Calculated properties

crystal, symmetry, method, E_f [eV per atom]
ClHoO₃Se, "Pnma, no. 62", r2SCAN meta-GGA, -2.25